NbN in Fm-3m (isotropic in-plane tensile strain, (111) orientation, out-of-plane lattice spacing optimized) was studied in r2SCAN (remark: in r2SCAN the structure is unstable, or nearly so, even before it's strained), where its Nb-N bond length (most elongated bond) under a biaxial strain of 10% equals 2.286 Å, its Nb-N bond length (most elongated bond) under a biaxial strain of 12% equals 2.301 Å, its Nb-N bond length (most elongated bond) under a biaxial strain of 12.9% equals 2.306 Å, its Nb-N bond length (most elongated bond) under a biaxial strain of 14% equals 2.312 Å and its Nb-N bond length (most elongated bond) under a biaxial strain of 16% equals 2.303 Å.